Calculated properties

With transition-state theory on r²SCAN+rVV10 (no better than guessing on published processes), we obtain for the initial uptake of tricarbonyl(trimethylenemethane)ruthenium after the inhibitor acetylacetone (enol) (100 Pa; a full layer wherever it stays) on bare Ru(0001) vs. methylated amorphous SiO2 standing in for SiOCH, σ(Si-CH3) = 2.8 nm⁻², σ(OH) = 1.4 nm⁻² (precursor pressure at the surface 10 Pa) (remark: this method missed its lab check on sticking probabilities; first steps on ideal surfaces, not a film's selectivity; one patch of a glass that a learned potential made; the slab may have a lower form; this approach missed its lab check on selectivity; uptake on Ru(0001) is rough; uptake on SiOCH may be too low) a log10 of the ratio of the uptake rate on Ru(0001) to that on SiOCH at 150 °C of 3.0.